First-principles data

Chevrel-phase YMo6Se8; r2SCAN meta-GGA; density: 6.97 g/cm³; energy above competing phases: 13 meV/atom; cohesive energy: 4.71 eV/atom; states at Fermi level: 0.50 per eV per atom
HfPtZn2 [Cmcm], (110) surface; r2SCAN meta-GGA; surface energy: 1.53 J/m2